Simulation summary

Within r²SCAN, orthorhombic RhCa3P2 in Pnma, #62 is found to have a g(E_F) of 0.30 per eV per atom.
Within r²SCAN, tetragonal NbZrGe in P4/nmm, #129 is found to have a g(E_F) of 0.41 per eV per atom.